crystal  symmetry  system  theory  remark  result
Ti₂PtSe₂Te₄  P3m1  -  rev-vdW-DF2  -  unit-cell parameter a 3.808 Å; lattice constant c 18.01 Å; theoretical density 7.040 g/cm3; mean nearest-neighbour distance 2.662 Å; distance from selenium to the closest atom in its first coordination shell 2.581 Å; d_max from Se to its first coordination shell 2.588 Å
4H-SiC  -  (0001) plane strained biaxially by +3%  PET-OMat-S (machine-learned potential)  -  E_strained − E_unstrained 31.54 meV atom⁻¹; average in-plane stress (tensile positive) 14.99 GPa
InBP₂  P3m1  -  PET-OMAD-S (machine-learned potential)  -  formation energy 0.13 eV per atom
TiIn  Pm3̄m  with the lattice vectors of HfIn  AM05  doubtful  mean Fermi velocity ⟨vF⟩ 2.234 10⁵ m/s